DFT results

With r²SCAN, we obtain for Cu6Zn6In (C2/m) a density of states N(E) averaged over approximately E_F ± 0.4 eV of 0.202 states/eV per atom. Calculations on substitutional Bi on the Zr site (8-fold site) in D88 Zr₅Si₃ (dopant: Bi, 10%) with HSE06 yield a density of states N(E) averaged over approximately E_F ± 0.4 eV of 0.501 states/eV per atom.